Calculated properties

We ran PBEsol on HSE06 geometries on Sc on Zr's site next to Ta on Zr's site in monoclinic ZrO2 (space group P21/c) (charge +1, spin 1/2, about C1 symmetry, nucleus: Sc with 7 O at 2.06 to 2.27 Å, part of the defect, 2.14 Å from the atom with the most spin) (remark: not checked against measurements) and found that its ⁴⁵Sc quadrupolar coupling constant CQ is -6.66 MHz.